DFT results

compound, functional, remark, result
amorphous Al0.5Si0.5O1.572N0.118, r2SCAN with HSE06's shift, a learned potential made the glass, computed E_Tauc 5.91 eV; RI at 633 nm 1.604
amorphous Ti90Te10 oxide, r2SCAN with HSE06's shift, a learned potential made the glass, computed E_Tauc 3.72 eV; RI at 633 nm 2.429
amorphous Ga57Zn34In9 oxide, r2SCAN+rVV10, a learned potential made the glass, ρ 5.524 g cm⁻³; modulus of elasticity 107 GPa; mean cation coordination number 4.51; average bond length 1.945 Å; energy of formation -1.86 eV per atom
amorphous 75.8SiO2·18.6K2O·5.6Al2O3, r2SCAN+rVV10, a learned potential made the glass, ρ 2.304 g cm⁻³; modulus of elasticity 46.9 GPa; mean cation coordination number 4.83; average bond length 2.165 Å; energy of formation -2.89 eV per atom
"amorphous C85H15 (at.%, density 2.180 g/cm³)", r2SCAN+rVV10, a learned potential made the glass, modulus of elasticity 251 GPa; mean coordination number ⟨r⟩ 3.20; average bond length 1.448 Å; energy of formation 0.421 eV per atom; mean normal stress (positive in compression) 3.2 GPa
Fe55Ta10B35 glass, r2SCAN, a learned potential made the glass, ρ 8.633 g cm⁻³; average bond length 2.421 Å; energy of formation -0.0595 eV per atom
amorphous 64.1SiO2·16.7K2O·11.5Na2O·7.7MgO, r2SCAN with HSE06's shift, a learned potential made the glass, computed E_Tauc 5.48 eV; RI at 633 nm 1.505
amorphous Si23C65N12 (density 2.592 g/cm³), r2SCAN+rVV10, a learned potential made the glass, modulus of elasticity 254 GPa; mean coordination number ⟨r⟩ 3.37; average bond length 1.662 Å; energy of formation 0.225 eV per atom; mean normal stress (positive in compression) -1.1 GPa
amorphous 53.7Ta2O5·31.5Al2O3·14.8SiO2, r2SCAN with HSE06's shift, a learned potential made the glass, computed E_Tauc 4.85 eV; RI at 633 nm 1.890
amorphous Si0.595Al0.405O1.263N0.356, r2SCAN, a learned potential made the glass, ΔE_f -2.516 eV per atom
amorphous 55.8Bi2O3·21.2Al2O3·23ZnO, r2SCAN+rVV10, a learned potential made the glass, ρ 7.325 g cm⁻³; modulus of elasticity 59.9 GPa; mean cation coordination number 4.71; average bond length 2.137 Å; energy of formation -1.78 eV per atom
amorphous Hf71Lu29 oxynitride with 13% N, r2SCAN+rVV10, a learned potential made the glass, ρ 9.479 g cm⁻³; modulus of elasticity 136 GPa; mean cation coordination number 6.06; average bond length 2.149 Å; energy of formation -3.45 eV per atom
amorphous Si79Al13B8 oxide, r2SCAN with HSE06's shift, a learned potential made the glass, computed E_Tauc 7.23 eV; RI at 633 nm 1.474
amorphous Si0.57Ba0.25Al0.12B0.06O0.555N0.736, r2SCAN, a learned potential made the glass, static dielectric constant ε_0 10.1
amorphous P10Se90, r2SCAN+rVV10, a learned potential made the glass, ρ 4.033 g cm⁻³; modulus of elasticity 12.4 GPa; mean coordination number ⟨r⟩ 2.10; average bond length 2.336 Å; energy of formation 0.0803 eV per atom
amorphous Si15Se50S35, r2SCAN with HSE06's shift, a learned potential made the glass, RI at 1550 nm 2.161
W50Ir40Au10 glass, r2SCAN, a learned potential made the glass, ρ 19.63 g cm⁻³; mean coordination number ⟨r⟩ 12.0; average bond length 2.807 Å; energy of formation 0.141 eV per atom
amorphous Si0.5Al0.4B0.1O1.026N0.483, r2SCAN, a learned potential made the glass, static dielectric constant ε_0 6.46
amorphous Ge30Te50Se20, r2SCAN with HSE06's shift, a learned potential made the glass, RI at 1550 nm 3.869
amorphous Mo50Si10B40, r2SCAN, a learned potential made the glass, ρ 7.874 g cm⁻³; mean coordination number ⟨r⟩ 10.9; average bond length 2.531 Å; energy of formation -0.118 eV per atom
amorphous Mg57Al35Ta8 oxide, HSE06, a learned potential made the glass, computed E_gap (incl. tail states) 4.68 eV
amorphous Sb28Ge10Se57S5, r2SCAN, a learned potential made the glass, static dielectric constant ε_0 18.0
amorphous 59.8HfO2·37.1ZrO2·3.1Ta2O5, r2SCAN, a learned potential made the glass, static dielectric constant ε_0 20.7
amorphous Ag10Ge26Te27Se37, r2SCAN with HSE06's shift, "a learned potential made the glass; this method failed a lab check: Tauc gap, between like materials", computed E_Tauc 0.827 eV